hybrid DFT (HSE06) run on Si-site C complexed with H in the vicinity of the interface between SiO2 and basal-plane 4H-SiC, d = 5.8 Å into 4H-SiC, interface 1: SiO2/Si-face 4H-SiC(0001) (remark: one site in one model; shallow levels aren't counted; the passivant doesn't stay bonded at the defect) finished: stable charge with the Fermi level at the VBM of 4H-SiC = 1 e, stable charge with the Fermi level at the CBM of 4H-SiC = -1 e
HISS run on interface-adjacent O vacancy in the Al2O3/4H-SiC(0001) heterostructure, C-face (000-1) 4H-SiC/a-Al2O3 interface 2, site 2.2 Å into the Al2O3, bonded to 3 Al (remark: one site in one model; shallow levels aren't counted; includes a wider rearrangement of the stack; a lower structure may be missing) finished: stable charge with the Fermi level at the VBM of 4H-SiC = 2 e, stable charge with the Fermi level at the CBM of 4H-SiC = 0.00 e